First-principles data

r2SCAN meta-GGA gives intermetallic Ti2Ta in P6/mmm an incompressibility of 137 GPa.

r2SCAN+U predicts that Mg6CoO8 in Fm-3m has a net spin moment of 0.00 μ_B/atom.

r2SCAN+U predicts that CaCo5O10 (calcium cobalt oxide) in P-1 has a calculated energy gap of 1.66 eV.

r2SCAN meta-GGA gives the (001) surface of GdCr2SbO6 in Pc a surface energy per unit area of 1.08 J/m².

Boltzmann equation in r2SCAN+rVV10 gives AgAuSiSe3 in Cc a relative coherence contribution to the lattice thermal conductivity at 300 K (BTE, r2SCAN) of 31.09 %, a max-to-min anisotropy ratio of the phonon thermal conductivity at 300 K from r²SCAN BTE calculations of 1.42, a smallest principal value of the lattice thermal conductivity tensor at 300 K from the Boltzmann transport equation with r²SCAN of 0.41 W/(m·K), a mean relative phonon linewidth at 300 K (BTE, r2SCAN) of 6.73 % and a mean κ_lat at T = 300 K obtained by solving the phonon Boltzmann equation with r2SCAN force constants of 0.49 W/(m·K).

DFT (PBEsol) predicts that Zr4RhN2 in I4/mmm has a calculated density of 7.87 g/cm^3, an energy relative to competing phases of 49 meV atom⁻¹ and a DOS(EF) of 0.56 per eV per atom.

r2SCAN+rVV10 predicts that intermetallic KZn2Bi2 in I4/mmm has a V/N of 28.5 A^3/atom.

DFT (PBEsol) predicts that intermetallic LiNb3 in P4/mmm has a formation energy from the elements of 0.09 eV per atom.

HSE06 hybrid DFT predicts that BeP2 (beryllium phosphide) in I41/a has a V/N of 15.7 A^3/atom.

OFR2 gives intermetallic CoNi2 in Immm a formation energy from the elements of -0.02 eV per atom.

r2SCAN+U gives the (100) surface of Bi2FeGaO6 in P1 a surface energy per unit area of 0.70 J/m².

r2SCAN's bands fitted to HSE06's (with spin-orbit coupling) gives Sr3BN3 in P4/mmm (temperature: 900, bands: hse06, carriers: electrons, doping: 19) a HSE06+SOC band gap of the bands used of 1.30 eV.

r2SCAN meta-GGA predicts that Ba3AgBi4O12 in Im-3m has a V/N of 16.0 A^3/atom.

r2SCAN+rVV10 predicts that the (102) face of LiAgGa2Se4 (lithium silver gallium selenide) in I-4 has a surface energy per unit area of 0.56 J/m².

r2SCANh predicts that SrHg3Ti4O12 in R3 has a net spin moment of 0.00 μ_B/atom.

r2SCAN, from the optical spectrum gives Tc2Os3C in P-6m2 (wavelength: 633, thickness: 10) a free-carrier plasma energy of 6.70 eV.

an independent-particle absorption spectrum (r2SCAN+rVV10, shifted to HSE06's gap) gives InS (indium sulfide) in R-3m a calculated optical absorption edge minus bandgap of 0.07 eV, a birefringence at 589 nm of 0.239 and a refractive index at 589 nm of 2.76.

optB86b-vdW predicts that HgI2 (mercury iodide) in P63/mmc has a calculated density of 7.03 g/cm^3 and an energy relative to competing phases of 136 meV atom⁻¹. Experiment gives HgI2 (α, tetragonal, P42/nmc) a density of 6.4 g/cm³.

r2SCAN meta-GGA predicts that Ca2IrO4 (calcium iridium oxide) in P-62m (remark: the magnetic order is undecided) has a net spin moment of 0.05 μ_B/atom.

Meep, on r2SCAN+U with the gap of HSE06 gives BaZrS3 (barium zirconium sulfide) in P63/mmc (gap: HSE06, wavelength: 248, period: 100, width: 30, height: 150) a wire grid polarizer contrast ratio at 248 nm of 27.9 dB and a pass-axis transmittance of the wire grid at 248 nm of 46 %.

HSE06 hybrid DFT gives TlScSe2 (thallium scandium selenide) in P63/mmc a calculated direct band gap of 2.05 eV.

r2SCAN meta-GGA predicts that intermetallic VMo2Tc in Fm-3m (remark: the magnetic order is undecided) has a largest atomic magnetic moment of 0.14 Bohr magnetons, a μ0M of 0.01 T, a magnitude of the spin polarisation of the Fermi-level density of states of 1 % and an energy by which FM order is favored over the best competing order of 0.0 meV per magnetic atom.

r2SCAN+rVV10 predicts that the (110) face of Rb2CdSiTe4 in C2 has a surface energy per unit area of 0.18 J/m².

HSE06 hybrid DFT gives Pb3WO6 (lead tungsten oxide) in R3 a net spin moment of 0.00 μ_B/atom.

r2SCAN+rVV10 predicts that the (001) face of Cu2In2Te3S in C2 has a surface energy per unit area of 0.57 J/m².

G0W0 from r2SCAN, before the exciton gives GaAlP2 (gallium aluminum phosphide) in Pmc21 a calculated G₀W₀ quasiparticle gap (excitonic effects neglected) of 2.40 eV.

Boltzmann equation in the hybrid HSE06 predicts that BaPbLa2Ga2O8 in P21 (temperature: 300) has an average κL at 300 K (HSE06, BTE) of 1.16 W/(m·K), a HSE06 Boltzmann-transport lattice thermal conductivity κl along the poorest-conducting direction at 300 K of 1.06 W/(m·K), a κph anisotropy ratio (max/min, 300 K, HSE06-BTE) of 1.15, an average frequency-normalised phonon broadening at 300 K at the HSE06 level of 4.5 % and a coherence (tunnelling) conductivity normalised to total κL at 300 K (HSE06 + BTE) of 38.37 %.

r2SCAN meta-GGA gives CaNiH3 (calcium nickel hydride) in Pm-3m a difference in reflectivity between polarization directions at a wavelength of 633 nm of 0 points, an average interband ε2 from 800 to 2500 nm of 5.4, an average 700–1350 nm optical absorption per particle volume for a small spherical nanoparticle in water of 30.2 μm² per μm³ and an average 400–700 nm optical absorption per particle volume for a small spherical nanoparticle in water of 23.9 μm² per μm³.

HSE06 hybrid DFT gives Cu2BeSnTe4 in I-4 a calculated direct band gap of 0.99 eV and a bandgap calculated with spin–orbit coupling (SOC) of 0.53 eV.

r2SCAN meta-GGA gives YZr2N3 (yttrium zirconium nitride) in P4/nmm a V/N of 12.8 A^3/atom.

r2SCAN meta-GGA predicts that KNbO2F2 in Ama2 has a net spin moment of 0.00 μ_B/atom.

DFT (PBEsol) gives Sc4AsSe3 in P63/mmc an electrical resistivity due to phonon scattering at 300 K along the least resistive direction of 24.73 micro-ohm cm, a resistivity anisotropy ρ_max/ρ_min of 2.53, a ρph(77 K) from Ziman's resistivity formula of 4.21 micro-ohm cm, a phonon-limited temperature coefficient of resistivity α (300 K) of 0.372 % per K, an electron mean free time in the Drude model at 300 K of 15.0 fs and an unscreened plasma energy ħω_p calculated with the PBEsol functional of 3.24 eV.